{"formula": "(V_O + H) near the interface of polar-oriented GaN with overlying SiO2", "case": "Ga-face (0001) GaN/a-SiO2 interface 1, 5.8 Å into the SiO2", "xc": "HSE06 hybrid DFT", "remark": "one site in one model; the passivant doesn't stay bonded at the defect; the defect moves or rebonds away from this site; this method missed its lab check", "transition level above valence band of GaN (+3/+1) [eV]": 1.96}
{"formula": "interstitial O near the interface of HfO2 on GaN(0001)", "case": "0.3 Å into the GaN from interface 1, the Ga face, (0001), of GaN against HfO2, bonded to 1 Ga + 1 N at charge 0, bonded to 1 Ga + 2 Hf at charge -2", "xc": "HISS", "remark": "one site in one model; a metastable level in HSE06; the defect moves or rebonds away from this site; its depth differs with its charge; the same calculation in HSE06 missed its lab check", "transition level above valence band of GaN (0/-1) [eV]": 2.51, "transition level above valence band of GaN (-1/-2) [eV]": 0.84}
{"formula": "Ga_Al centre near the interface of Al2O3-capped GaN(0001)", "case": "interface 2 between GaN (N face, (000-1)) and amorphous Al2O3, 4.9 Å into the Al2O3, 5 O nearest neighbours", "xc": "TASK", "remark": "one site in one model; one charge is only metastable; includes a wider rearrangement of the stack; not converged with the cell's size; the same calculation in HSE06 missed its lab check", "transition level above valence band of GaN (0/-2) [eV]": 4.01, "transition level above valence band of GaN (-1/-2) [eV]": 3.16}
{"formula": "H interstitial near the interface of fully strained Al0.5Ga0.5N on GaN(0001)", "case": "2.4 Å into the Al0.5Ga0.5N from interface 1, the Ga face, (0001), of GaN against Al0.5Ga0.5N, bonded to 1 N at charge +1, bonded to 1 Al + 2 Ga at charge -1", "xc": "HISS", "remark": "one site in one model; one charge is only metastable; the same calculation in HSE06 missed its lab check", "transition level above valence band of GaN (+1/0) [eV]": 4.15}
{"formula": "O on N's site with added H near the interface of Si3N4 on the polar faces of GaN", "case": "1.4 Å from the Si3N4/Ga-face GaN(0001) interface (interface 1), on the GaN side", "xc": "TASK", "remark": "one site in one model; a metastable level in HSE06; includes a wider rearrangement of the stack; the same calculation in HSE06 missed its lab check", "transition level above valence band of GaN (+1/0) [eV]": 0.12}
{"formula": "Si on Ga's site with added H near the interface of Al2SiO5 on GaN(0001)", "case": "3.5 Å from the Al2SiO5/Ga-face GaN(0001) interface (interface 1), on the GaN side", "xc": "TASK", "remark": "one site in one model; one charge is only metastable; the passivant doesn't stay bonded at the defect; the same calculation in HSE06 missed its lab check", "transition level above valence band of GaN (+2/+1) [eV]": 3.21}
{"formula": "V_N–F complex near the pseudomorphic Al0.25Ga0.75N/GaN(0001) interface", "case": "1.6 Å into the Al0.25Ga0.75N from interface 2, the N face, (000-1), of GaN against Al0.25Ga0.75N", "xc": "HISS", "remark": "one site in one model; the same calculation in HSE06 missed its lab check", "transition level above valence band of GaN (+2/0) [eV]": 3.01}